DFT results

formula  space group  theory  remark  mixing enthalpy with respect to P4/nmm ThAsTe and P4/nmm ThPTe [meV/atom]
Th4As3PTe4  I-42m  DFT-r2SCAN  doubtful: the cell and its end members may not have kept one structure  2.470